1. gas-phase reaction Zr(nPr)Cl3 → ZrHCl3 + propene: transition-state theory on ωB97M-V//PBE0-D3(BJ) (remark: not checked against measurements; the saddle lies below the separated products) log10 of the high-pressure-limit rate constant in s⁻¹ at 200 °C 0.8, log10 of the high-pressure-limit rate constant in s⁻¹ at 300 °C 2.9, log10 of the high-pressure-limit rate constant in s⁻¹ at 400 °C 4.4